Within LDA on r2SCAN+rVV10 geometries, Al in place of Hf at the 180° domain wall on (010) in polar orthorhombic (Pca21) Hf0.5Zr0.5O2 (with the tetragonal pattern kept and the polar layers in register, cations ordered in planes that alternate along c, at -2% biaxial strain across the polar axis, charge -1, defect at (0, 0, 0) of the non-polar parent's cell, one defect per 53 Å² of wall) (remark: not checked against measurements; the wall doesn't stay at some places; uncorrected for its images' field, which can attract the wall) is found to have a binding energy to the wall (positive if they attract) of 0.250 eV.
Within r2SCAN molecular dynamics, a primary knock-on sulfur atom in WS2 (2H, bonded to 3 W, 150 atoms at 0 K, r2SCAN+rVV10 lattice, kick [-1 0.24 0.76 0.03], 38° off bond, 0.9 Å impact parameter with the S atom 3.0 Å ahead) (remark: not checked against measurements) is found to have a threshold displacement energy (for any lasting damage) of 19.7 eV and a threshold displacement energy (for a Frenkel pair, not necessarily of the struck atom) of 19.7 eV.
a heterobilayer of SnSSe atop PtSe2 obtained from AbC CbA stacking by shifting the upper layer 5/6 of the cell's long diagonal, Se-Sn-S from the bottom (sites lettered from the bottom, anions upper-case, strained to a shared lattice, AbC AcB at 1/3) was studied in r2SCAN+rVV10 (remark: not checked against measurements), where its energy relative to AbC AcB stacking equals 42.08 meV per unit cell, its interlayer spacing between the facing atomic planes equals 3.508 Å and its electrostatic potential step (vacuum above minus below) equals -245.6 mV.
Within HSE, N3≡Ga• + SH near the polar-face SiO2/GaN interface (0.6 Å inside GaN from interface 1, SiO2/GaN on the (0001) Ga face) (remark: one site in one model; a lower structure may be missing; the passivant also bonds to other atoms; a nearby site is lower; a lower state of another sort isn't counted; its depth differs with its charge; this method missed its lab check) is found to have a transition level above valence band of GaN (+2/0) of 0.62 eV.
F on O's site next to Sc on Zr's site in monoclinic ZrO2 [P21/c] (charge +1, spin 1/2, on the O site with 3 Zr at a mean 2.09 Å, about C1 symmetry, nucleus: Zr with 7 O at 2.05 to 2.24 Å, 2.19 Å from the atom with the most spin) was studied in HSE, where its quadrupole coupling eQVzz/h of ⁹¹Zr equals -26.2 MHz, its field-gradient asymmetry η equals 0.13, its net spin on the atom (in its Voronoi cell) equals -0.013 electrons, its net s spin on the atom (in its PAW sphere) equals -0.003 electrons, its net p spin on the atom (in its PAW sphere) equals -0.001 electrons and its net d spin on the atom (in its PAW sphere) equals -0.010 electrons.
rock salt GaN with Be on 12.5% of the cation sites and Ge on 12.5% of the cation sites (stress-free, one quasi-random Ga36Be6Ge6N48 cell) was studied in LDA (remark: not checked against measurements), where its lattice constant a equals 4.173 Å.
Within RPBE on rescaled rev-vdW-DF2 geometries, Ir in place of one Ta atom 4.6 Å below the Ta(110) surface (remark: the same calculation in rev-vdW-DF2 missed its lab check on pure metals) is found to have a substitution energy (Ir taken from solid Ir, Ta returned to solid Ta) of -1.84 eV.
Within LAK on r2SCAN geometries, an O atom (bonded to 2 In and 2 Zn; 2.62 Å from the defect) at an O vacancy with one H 2.2 Å away (charge -1; as H on metal; the missing O was bonded to 3 In and 1 Ga; the metals nearest to the vacant site are Ga at 1.6 Å, In at 2.2 Å, In at 2.5 Å, In at 2.5 Å and Ga at 3.4 Å) in amorphous indium gallium zinc oxide with an atomic ratio of In:Ga:Zn = 2:1:2 (remark: such values missed their lab check; a learned potential made the glass; it may ionize in a larger cell; metals trap two of the electrons, and in HSE06 such forms are almost never as stable as charge +1) is found to have a quadrupole coupling C_Q of ¹⁷O of 2.11 MHz.
Within r²SCAN, an O atom (bonded to 2 Ga and 2 Zn; 3.82 Å from the defect) at an O vacancy holding one H (charge -1; as H on metal; the missing O was bonded to 4 Zn; nearest metals Zn at 1.7 Å, Zn at 2.0 Å, Zn at 2.3 Å, Zn at 2.7 Å and Zn at 3.3 Å) in Ga-Zn-O in the amorphous phase (Ga:Zn at. ratio 1:2) (remark: not checked against measurements; a learned potential made the glass; it may ionize in a larger cell; metals trap two of the electrons, and in HSE06 such forms are almost never as stable as charge +1; includes a lasting rearrangement of the glass; without the cell's charged background, about 0.2 eV higher per unit of positive charge; with the core hole its sign may differ) is found to have an initial-state O 1s binding-energy shift (relative to its element's mean in the defect-free film) of -0.04 eV and an initial-state O 1s binding-energy shift (relative to the same atom without the defect) of -0.13 eV.
A Hf atom (bonded to 4 Cl, and to 2 F of the surface) of intact adsorbed HfCl4 on F/a-HfO2 at 6.7 F atoms nm⁻² (surface concentration Γ = 0.84 nm⁻²) was studied in r2SCAN ΔSCF on r2SCAN+rVV10 geometries (remark: its lab check passed, but had no case like this; one small patch, and a learned potential made the glass; the surface is metastable, as it has a lower form; its calibration, in a metal, may not carry over; a bond of the surface opens; less sure for a transition metal in a compound), where its core-level Hf 4f7/2 binding energy (from the vacuum level of the adsorbate-free surface, calibrated to one measured line) equals 22.89 eV.
Within rev-vdW-DF2, NH2 adsorbed on Ir(211) precovered with 12.8 F per nm² (1.09 nm² cell) (remark: this method missed its lab check on clean surfaces; the layer rearranges into a higher form than its reference, and a lower one may exist) is found to have a formation energy (against NH3(g) and H2(g)) of -0.86 eV and a change in adsorption energy from the clean surface (positive if weaker) of 0.44 eV.
Within r2SCAN+rVV10, substitutional molybdenum on the lead site in B1 PbS (remark: the spin is unsure) is found to have a local moment on the Mo atom (charge +1, in its PAW sphere) of 2.49 μB.
Substitutional osmium on the aluminum site in alpha-Al2O3 (charge 0, spin 1/2, about C3 symmetry, nucleus: O with 3 Al at 1.84 to 2.03 Å and 1 Os at 2.04 Å, 2.04 Å from the atom with the most spin, mean of 3 alike) was studied in HSE, where its isotropic ¹⁷O hyperfine coupling a equals -1.99 MHz, its axial ¹⁷O hyperfine coupling b (A∥ = a + 2b) equals -4.56 MHz, its quadrupole coupling eQVzz/h of ¹⁷O equals 3.07 MHz, its field-gradient asymmetry η equals 0.67, its net spin on the atom (in its Voronoi cell) equals 0.028 electrons and its net p spin on the atom (in its PAW sphere) equals 0.013 electrons.
An O atom (bonded to 1 Ga and 3 Zn at 1.83 to 2.04 Å) in Ga-Zn-O in the amorphous phase (Ga:Zn at. ratio 1:5) (pristine, quenched model 6) was studied in r2SCAN with semicore states (remark: such values missed their lab check; a learned potential made the glass), where its quadrupole coupling C_Q of ¹⁷O equals 2.76 MHz.
initially unpassivated InP(110) with chlorine adsorbed to an areal density of 1.4 atoms/nm² (1.47 nm^2 surface supercell) was studied in r2SCAN+rVV10 (remark: a rebuilt layer, which a real surface needn't reach), where its mean Bader charge after the modification (surface In bonded to 1 Cl of the added atoms) equals 1.01 e.
Within r2SCAN ΔSCF on r2SCAN+rVV10 geometries, a C atom (in CH3Al; bonded to 3 H and Al) of the adsorbed product of the step AlMe2* → AlMe* + Me* (earlier: AlMe3 monomer dissociates at its bond to Me) on clean Cu(111) surface (surface concentration Γ = 1.14 nm⁻²) (remark: not checked against measurements; the product may have lower forms) is found to have an initial-state part of the C 1s shift (relative to C bonded to 3 H and Al in gaseous AlMe3, after adding the adsorbate-free surface's work function) of 1.31 eV.
Within PBEsol on HSE06 geometries, the scandium-nitrogen pair (Sc_Al–N_i) in wurtzite AlN [P63mc, hexagonal] (charge 0, spin 1/2, about Cs symmetry, nucleus: Al with 4 N at 1.87 to 1.90 Å, 4.57 Å from the atom with the most spin, mean of 2 alike) is found to have a quadrupole coupling eQVzz/h of ²⁷Al of -2.19 MHz and a net spin on the atom (in its Voronoi cell) of 0.003 electrons.
The fluorine-hafnium pair (F_O–Hf_Si) in low quartz (SiO2) (overall spin moment 1 μB when the defect charge is 0, 0 μB when it is -1, metastable arrangement when it is 0) was studied in DD-r2SCAN (remark: one charge is never the lowest (negative U); it has rearranged away from the named sites; one vibration describes it poorly; other motions may carry the capture; such barriers missed their lab check, and real ones can be far lower), where its Marcus capture barrier (hole capture at charge -1) equals 1.04 eV.
Within HSE06 ΔSCF on r2SCAN+rVV10 geometries, an I atom (bonded to Si) of intact adsorbed SiH2I2 on hydroxylated wz-ZnO(0001) (5.6 μ-OH nm⁻²) (surface concentration Γ = 0.92 nm⁻²) (remark: its lab check passed, but had no case like this; the slab has an unscreened polarization field; the slab's own field lowers the top's lines by roughly 0.2 eV against the substrate's; at best metastable, as a reacted form is lower; a bond of the surface opens) is found to have a core-level I 3d5/2 binding energy (from the vacuum level of the adsorbate-free surface, calibrated to one measured line) of 623.30 eV.
Within HSE06 on r2SCAN+rVV10 geometries, an unsupported (101) nanosheet comprising 8 cationic layers of orthorhombic Pca21-Hf0.5Zr0.5O2 (polar axis along c, alternating Hf/Zr layers, 1 extra O per 37 Å² on each face, bound as peroxide) (remark: not checked against measurements; it may have no barrier to the lower form; only metastable; the k-mesh can miss a band edge) is found to have an electron affinity (from the bulk band edge, polarization's positive face) of 1.34 eV and an electron affinity (from the bulk band edge, polarization's negative face) of 3.70 eV.
an unsupported (010) nanosheet comprising 6 cationic layers of orthorhombic Pca21-ZrO2 (Ps ∥ c, clean 2×1 surface supercell, 1 Al_Zr and 1 H_i per 54 Å² cell, placed in the surface cation layer) was studied in r2SCAN+rVV10 (remark: not checked against measurements), where its mean change on doping in the bond vectors of cation layer 1 (counted from the face near the dopants) equals 0.27 Å, its mean change on doping in the bond vectors of cation layer 2 (counted from the face near the dopants) equals 0.14 Å, its mean change on doping in the bond vectors of cation layer 3 (counted from the face near the dopants) equals 0.05 Å, its mean change on doping in the bond vectors of cation layer 4 (counted from the face near the dopants) equals 0.01 Å, its mean change on doping in the bond vectors of cation layer 5 (counted from the face near the dopants) equals 0.00 Å and its mean change on doping in the bond vectors of cation layer 6 (counted from the face near the dopants) equals 0.00 Å.
CH3CHOH on Ru(0001) at an initial Cp coverage of 1.9 nm⁻² (cell cross-section 1.59 nm^2) was studied in RPBE//rev-vdW-DF2 (remark: the same calculation in rev-vdW-DF2 missed its lab check on clean surfaces), where its formation energy (against CH4(g), H2O(g) and H2(g)) equals 2.79 eV.
Within HSE, the calcium-nitrogen pair (Ca_Y–N_O) in cubic Y2O3 (charge -1, spin 1/2, on the Y site with 6 O at a mean 2.28 Å, about C1 symmetry, nucleus: O with 3 Y at 2.23 to 2.29 Å and 1 Ca at 2.31 Å, 3.03 Å from the atom with the most spin) is found to have an isotropic ¹⁷O hyperfine coupling a of -4.23 MHz, an axial ¹⁷O hyperfine coupling b (A∥ = a + 2b) of -2.80 MHz, a quadrupole coupling eQVzz/h of ¹⁷O of -0.40 MHz, a field-gradient asymmetry η of 0.26, a net spin on the atom (in its Voronoi cell) of 0.015 electrons and a net s spin on the atom (in its PAW sphere) of 0.001 electrons.
Substitutional silver on the magnesium site in B1 MgO (charge 0, spin 1/2, about D4h symmetry, nucleus: Ag with 6 O at 2.14 to 2.26 Å, part of the defect and with the most spin) was studied in r2SCAN on HSE06 geometries, where its net spin on the atom (in its Voronoi cell) equals 0.463 electrons.